Computed values

Compound; System; Method; Remark; Enthalpy change from the free reactants at 298 K [kJ mol⁻¹]
intermediate formed when TiF4 undergoes gas-phase ligand exchange with BH3 to yield TiHF3 and BH2F; spin singlet, original and newly formed bonds coexisting; PW6B95-D3(BJ)//ωB97X-D3(BJ); not checked against measurements; -49.2